{"compound": "H2O adsorbed on fluorinated monoclinic HfO2(-111), with 18.3 F per nm²", "system": "coverage 0.76 per nm², intact", "method": "RPA+rSE@PBEsol//r2SCAN+rVV10", "remark": "not checked against measurements; the surface is metastable, as it has a lower form; a bond of the surface opens", "adsorption energy (negative if bound) [eV]": -1.11}
{"compound": "W(110) with 0.9 F/nm² on the terrace", "system": "etch step *WO2 + *F → WO2F(g) (the W is an adatom, and takes F from the terrace), surface area of 1.13 nm² per cell", "method": "rev-vdW-DF2//r2SCAN+rVV10", "remark": "not checked against measurements; the open-shell product is less sure", "E_rxn to the isolated products [eV]": 5.03, "E_des of the gaseous product [eV]": 5.18}
{"compound": "N_O in amorphous In-Ga oxide (In:Ga = 3:1)", "system": "at an O site with original Ga–O bonds of 1.84 and 1.98 Å and In–O bonds of 2.24 and 2.43 Å", "method": "r²SCAN", "remark": "a learned potential made the glass; not checked against measurements, and a related check on crystals missed; one site in one model", "incorporation energy of ½N₂ into the O vacancy (initial charge 0, final charge -1, Fermi energy at the CBM, negative if exothermic) [eV]": 0.51, "incorporation energy of ½N₂ into the O vacancy (initial charge +2, final charge -1, Fermi energy at the CBM, negative if exothermic) [eV]": 1.75}
{"compound": "RhF₄ on Al/Rh-terminated RhAl(110)", "method": "r2SCAN+rVV10//rev-vdW-DF2", "remark": "the same calculation in rev-vdW-DF2 missed its lab check on binding energies", "ΔG_ads (harmonic approximation, 200 °C, 10 Pa) [eV]": -5.39, "ΔG_ads (harmonic approximation, 300 °C, 10 Pa) [eV]": -5.10, "ΔG_ads (harmonic approximation, 400 °C, 10 Pa) [eV]": -4.81}
{"compound": "antiparallel bilayer of WSi2N4 in AbBcBbA CbBaBbC stacking", "system": "bottom-up stacking notation, uppercase anions", "method": "optB86b-vdW", "remark": "not checked against measurements", "theoretical E_g [eV]": 2.05}
{"compound": "Si(111), with one H on each top Si atom, after adsorbing 1.7 H per nm²", "system": "1.15 nm² cell", "method": "rev-vdW-DF2//r2SCAN+rVV10", "remark": "a rebuilt layer, which a real surface needn't reach; r2SCAN+rVV10 missed its lab check on level shifts", "change in the vacuum level from the unmodified surface, with potentials aligned deep in the slab [eV]": 0.13}
{"compound": "α-quartz SiO₂", "space_group": "#154", "system": "point defect Fᵢ, charge -1, atom: F with 1 Si at 1.72 Å, part of the defect", "method": "r²SCAN", "QTAIM atomic charge of F in the ground state [e]": -0.88}
{"compound": "gas-phase reaction In(NH2)2(NMe2) → In(NH2)2 + NMe2", "method": "a collision-limit estimate on ωB97M-V//PBE0-D3(BJ)", "remark": "not checked against measurements", "common logarithm of an upper bound on the high-pressure-limit rate constant in s⁻¹ at 200 °C": -7.1, "common logarithm of an upper bound on the high-pressure-limit rate constant in s⁻¹ at 300 °C": -2.5, "common logarithm of an upper bound on the high-pressure-limit rate constant in s⁻¹ at 400 °C": 0.7}
{"compound": "the aqueous equilibrium [WO2(OH)2(H2O)2] + C6H6O3 ⇌ [WO2(C6H5O3)(OH)(H2O)] + 2 H2O", "system": "ligand, in any protonation state: maltolate", "method": "ωB97M-V/SMD//B3LYP-D4 with 12 explicit outer waters", "remark": "not checked against measurements, and ωB97M-V/SMD's mean absolute error on binding constants is 1.8 log units", "log_10 K (25 °C)": 7.1, "standard Gibbs free energy change for the reaction at 25 °C [kJ mol⁻¹]": -40.7}
{"compound": "(2 × 2) reconstruction of H-covered InP(001)", "system": "reaction Si2H6(g) + H* → SiH3* + SiH4(g) (exchange with a surface group; the molecule's Si atom bonds to the surface group's H atom, and the rest of the molecule stays on the surface) at a surface P atom, one H on each dimer, 1.39 nm² cell", "method": "transition-state theory on r2SCAN+rVV10", "remark": "not checked against measurements", "log10 of the gas-surface reaction rate per available site (s⁻¹) at a reactant partial pressure of 1 Torr and 400 °C": -7.8, "log10 of the gas-surface reaction rate per available site (s⁻¹) at a reactant partial pressure of 1 Torr and 550 °C": -5.9, "log10 of the gas-surface reaction rate per available site (s⁻¹) at a reactant partial pressure of 1 Torr and 700 °C": -4.5, "log10(k_f/s⁻¹) at 400 °C starting from the adsorbed pre-reaction complex": -0.9, "log10(k_f/s⁻¹) at 550 °C starting from the adsorbed pre-reaction complex": 1.5, "log10(k_f/s⁻¹) at 700 °C starting from the adsorbed pre-reaction complex": 3.2}
{"compound": "gas-phase ion-pair formation e⁻ + ZnMe(OH) → ZnMe⁺ + OH⁻ + e⁻", "method": "r2SCAN-D4//ωB97X-D3(BJ)", "remark": "not checked against measurements", "thermochemical reaction threshold ΔE(0 K) [eV]": 10.09}
{"compound": "a bilayer of H-MoSTe (S-Mo-Te from the bottom) on WSe2 in AbA BaB stacking", "system": "sites lettered from the bottom, anions in capitals, strained to a common lattice", "method": "HSE06 on r2SCAN+rVV10 geometries", "remark": "not checked against measurements", "theoretical E_g [eV]": 0.80}
{"compound": "gas-phase bond fission of WSCl yielding WS + Cl", "method": "r2SCAN-D4//ωB97X-D3(BJ)", "remark": "not checked against measurements; a ground state's spin is unsure", "bond dissociation energy (BDE) at 0 K [eV]": 5.17}
{"compound": "glassy InGaZnO₄", "system": "O atom (bonded to 2 In, 1 Ga and 1 Zn; 3.27 Å from the defect) at an O vacancy holding one H (charge +1; as H on metal; the missing O was bonded to 3 In and 1 Zn; nearest metals In at 2.1 Å, In at 2.3 Å, In at 2.4 Å, Zn at 2.4 Å and Zn at 3.0 Å)", "method": "r²SCAN", "remark": "such values missed their lab check; a learned potential made the glass", "oxygen-17 quadrupolar coupling C_Q [MHz]": -2.90, "quadrupole asymmetry parameter η": 0.63}
{"compound": "amorphous In-Ga-Zn oxide (In:Ga:Zn = 1:3:6)", "system": "Zn atom (bonded to 4 O; 2.45 Å from the defect) at interstitial H (charge +1; as a hydroxyl; nearest metals Zn at 2.4 Å, Zn at 2.5 Å, Zn at 2.5 Å, Zn at 2.6 Å and Ga at 2.8 Å)", "method": "r²SCAN", "remark": "not checked against measurements; a learned potential made the glass; without the cell's charged background, about 0.2 eV higher per unit of positive charge; with the core hole its sign may differ", "initial-state chemical shift of the Zn 1s binding energy from its mean in the defect-free film [eV]": 0.36, "initial-state Zn 1s core-level binding energy shift relative to the same atom in the defect-free structure [eV]": 0.38}
{"compound": "the gas-phase dissociation FeCp(NH2) → Fe(NH2) + Cp", "method": "r2SCAN-D4//ωB97X-D3(BJ)", "remark": "not checked against measurements; a ground state's spin is unsure", "bond dissociation energy (BDE) at 0 K [eV]": 3.66}
{"compound": "pristine (1̄11) facet of m-ZrO₂", "system": "F atom (in F5W; bonded to W; 2.6 Å above the adsorbate-free surface's top heavy atom; one of 2 alike) of reacted WF6 (split into F5W (on O and Zr) and F (on Zr)), surface coverage 0.75 nm⁻²", "method": "r2SCAN ΔSCF on r2SCAN+rVV10 geometries", "remark": "not checked against measurements; other products may be lower", "F 1s core-level shift (CLS) from the line of F bound to W in gas-phase WF₆ [eV]": -3.68, "F 1s XPS shift due to initial-state effects, relative to W-bound F in WF₆ vapor [eV]": -2.19, "core-hole screening part of the F 1s CLS relative to F bonded to W in an isolated WF₆ molecule [eV]": -1.49}
{"compound": "substitutional Cl on the Ru site at the RuAl(110)/Ti(0001) coincidence interface", "system": "1.26 nm² of interface per solute atom, supercell with 10:18 surface cells, rotation angle 5.3°, in-plane strains in Ti of -2.2% and -4.2%", "method": "r²SCAN", "remark": "not checked against measurements; an idealized interface, with no sites tried inside the Ti; a lower structure may exist; a lower, rearranged form isn't counted", "solute binding energy at the most stable site relative to a substitutional site in bulk RuAl, negative if bound [eV]": -1.28}
{"compound": "cleavage of Al(C₂H₅)₂F adsorbed on RuAl(100) into Al(C₂H₅)F and C₂H₅ surface species", "method": "non-spin-polarized r2SCAN+rVV10//rev-vdW-DF2", "remark": "the same calculation in rev-vdW-DF2 missed its lab check; these minima needn't be the lowest", "activation barrier of the forward step, referenced to the local minimum just before the saddle point [eV]": 1.160, "reverse barrier from the local minimum just after the transition state [eV]": 0.065}
{"compound": "4H-SiC", "system": "point defect Oᵢ, 4H polytype, -2 charge state, defect concentration 1×10²⁰ cm⁻³, free-carrier scattering neglected", "method": "HSE06 (partly with r2SCAN force constants) + T-matrix and Boltzmann transport", "remark": "the same calculation in r2SCAN missed its lab check on dopants that give free carriers; the defect's scattering is probably a little low", "in-plane (⊥ c) lattice thermal conductivity at 300 K [W/(m·K)]": 300, "lattice thermal conductivity along the c axis at 300 K [W/(m·K)]": 260}
{"compound": "aqueous equilibrium [SiO(OH)3]⁻ + HF ⇌ [SiF(OH)4]⁻", "method": "r2SCAN-D4/SMD//B3LYP-D4 with 12 explicit outer waters", "remark": "not checked against measurements, and ωB97M-V/SMD's mean absolute error on binding constants is 1.8 log units", "log_10 K (25 °C)": 0.9}
{"compound": "Al2O3 on As-terminated GaAs(001)", "system": "Al atom (bonded to 2 O at 1.76 to 1.86 Å and 2 As at 2.41 to 2.47 Å; 0.3 Å into the amorphous Al2O3 from the interface) in a stack", "method": "HSE", "remark": "one small model of the interface", "ground-state intrinsic atomic orbital (IAO) charge on the aluminum atom [e]": 0.83}
{"compound": "gas-phase reaction Pt(nacnac)2 → Pt(nacnac) + nacnac", "system": "nacnac: N,N'-dimethyl-2,4-pentanediiminato", "method": "PBE0-D3(BJ)", "length of the Pt-N bond to the dissociating ligand before dissociation [Å]": 2.035, "Wiberg-Mayer bond order to the leaving group (total)": 0.95, "Σq_Bader over the atoms of the leaving ligand, reactant state [e]": -0.39, "electronic dissociation energy to unrelaxed fragments [kJ mol⁻¹]": 506}
{"compound": "exchange reaction TaF₅(g) + Si₂H₆(g) → TaHF₄(g) + SiH₃SiH₂F(g)", "method": "CCSD(T)//ωB97X-D3(BJ)", "remark": "not checked against measurements; its basis overbinds saddles with such heavy atoms, so the barrier is probably too low", "activation enthalpy ΔH‡ at 298 K for the singlet pathway from isolated reactants [kJ mol⁻¹]": 66.9}
{"compound": "gas-phase dissociative electron attachment e⁻ + Si(NH2)(OMe)3 → Si(NH2)(OMe)2 + OCH3⁻", "method": "B2GP-PLYP-D3(BJ)//ωB97X-D3(BJ)", "remark": "not checked against measurements", "thermochemical reaction threshold ΔE(0 K) [eV]": 3.77}
{"compound": "wurtzite GaN", "space_group": "P63mc", "system": "As on Ga's site, net spin 1 μB at charge +1 and 0 μB at charge 0", "method": "r²SCAN", "remark": "one charge is never the lowest (negative U); such energies were too low in their lab check", "vertical defect-to-conduction-band transition energy, initial charge 0 [eV]": 1.68, "E_em for hole capture at q = 0 (vertical, if radiative) [eV]": 0.69}
{"compound": "gas-phase ligand exchange Ir(acac)(cod) + SiH2Cl2 → Ir(cod)Cl + SiH2ClOC(CH3)(CHC(CH3)(O))", "system": "acac: acetylacetonate, cod: 1,5-cyclooctadiene", "method": "transition-state theory with Eckart tunneling on r2SCAN-D4//ωB97X-D3(BJ)", "remark": "not checked against measurements", "log10 of the bimolecular rate constant in cm³/(molecule·s) at 100 °C (high-pressure limit)": -25.1, "log10 of the bimolecular rate constant in cm³/(molecule·s) at 200 °C (high-pressure limit)": -23.2, "log10 of the bimolecular rate constant in cm³/(molecule·s) at 300 °C (high-pressure limit)": -21.9, "log10 of the bimolecular rate constant in cm³/(molecule·s) at 400 °C (high-pressure limit)": -20.9}
{"compound": "the reaction Mo(CO)4* → Mo(CO)3* + CO* on Mo/N-terminated β-Mo2N(001)", "method": "harmonic transition-state theory on rev-vdW-DF2", "remark": "this method missed its lab check on barriers; the saddle has no imaginary mode on a rigid slab", "log10 of the site-normalized backward rate constant in s⁻¹ at unit coverages, 300 °C": 8.0}
{"compound": "NH3 adsorbed on fluorinated MgO(111), with 13.1 bridging F per nm²", "system": "coverage 1.09 per nm², intact", "method": "rev-vdW-DF2//r2SCAN+rVV10", "remark": "not checked against measurements", "adsorption energy (negative if bound) [eV]": -0.10}
{"compound": "oxygen vacancy in amorphous mixed In–Zn oxide, metal ratio In:Zn = 5:1", "system": "simulation cell of 174 atoms, sample ID 1", "method": "HSE06 (relaxed in HSE06)", "remark": "a learned potential made the glass; not checked against measurements; the RPA puts such levels lower in energy", "(+2/0) charge transition level below the conduction band minimum, between the most stable site of each charge state [eV]": -0.38}
{"compound": "monoclinic P21/c HfO₂ co-doped with Lu (3.12%) and Ta (3.12%) on the cation sublattice", "system": "0 GPa, Hf₃₀LuTaO₆₄ quasirandom supercell, single configuration", "method": "DFT-LDA", "remark": "not checked against measurements", "pseudocubic lattice parameter, shortest axis [Å]": 5.050, "second-longest pseudocubic lattice parameter [Å]": 5.143, "longest pseudocubic lattice constant [Å]": 5.214}
{"compound": "CH adsorbed on Ru(10-15)", "method": "r2SCAN+rVV10//rev-vdW-DF2", "remark": "the same calculation in rev-vdW-DF2 missed its lab check", "formation energy w.r.t. CH₄(g) + H₂(g) [eV]": 0.41}